First-principles data

We ran r2SCAN+rVV10 on tetragonal P42/nmc Hf0.25Zr0.75O2 with Ge substituting 6.25% of the cations (fully relaxed Zr23Hf7Ge2O64 supercell, one special quasi-random structure) and found that its average AIM (Bader) charge of Ge is 2.49 e, its average AIM (Bader) charge of Zr is 2.70 e, its average AIM (Bader) charge of Hf is 2.74 e and its average AIM (Bader) charge of O is -1.35 e.
When polar orthorhombic (Pca21) Hf0.5Zr0.5O2 with Ge on 18.8% of the cation sites (stress-free, one quasi-random Hf13Zr13Ge6O64 cell) is calculated with r2SCAN+rVV10 (remark: the polar phase is strongly distorted), the average AIM (Bader) charge of Ge is 2.52 e, the average AIM (Bader) charge of Hf is 2.73 e, the average AIM (Bader) charge of Zr is 2.69 e and the average AIM (Bader) charge of O is -1.34 e.
We ran r2SCAN+rVV10 on orthorhombic Pbca (antipolar) Hf0.5Zr0.5O2 doped with Ge at a 3.12% cation-site fraction and made O-deficient by uncompensated vacancies on 3.12% of O sites (fully relaxed Zr16Hf15GeO62 supercell, one special quasi-random structure) and found that its average AIM (Bader) charge of Ge is 0.45 e, its average AIM (Bader) charge of Hf is 2.72 e, its average AIM (Bader) charge of Zr is 2.67 e and its average AIM (Bader) charge of O is -1.35 e.
When Hf0.5Zr0.5O2 in the antipolar Pbca structure with a cation-site Ge doping level of 6.25% (+1% biaxial strain relative to the polar phase's (001) plane, lowest-energy orientation for this phase, one Hf15Zr15Ge2O64 SQS cell) is calculated with r2SCAN+rVV10, the average AIM (Bader) charge of Ge is 2.47 e, the average AIM (Bader) charge of Hf is 2.73 e, the average AIM (Bader) charge of Zr is 2.69 e and the average AIM (Bader) charge of O is -1.35 e.
We ran r2SCAN+rVV10 on germanium-doped monoclinic Hf0.5Zr0.5O2, S.G. P21/c, 3.12% cation-site doping, 1.56% of O sites vacant and uncompensated (fully relaxed Zr16Hf15GeO63 supercell, one special quasi-random structure) and found that its average AIM (Bader) charge of Ge is 1.37 e, its average AIM (Bader) charge of Hf is 2.72 e, its average AIM (Bader) charge of Zr is 2.68 e and its average AIM (Bader) charge of O is -1.35 e.
We ran r2SCAN+rVV10 on monoclinic (P21/c) ZrO2 with Ge on 6.25% of the cation sites, with the dopants filling adjacent cation planes in turn, normal to the polar phase's c axis (stress-free, Zr30Ge2O64 cell) and found that its average AIM (Bader) charge of Ge is 2.52 e, its average AIM (Bader) charge of Zr is 2.68 e and its average AIM (Bader) charge of O is -1.34 e.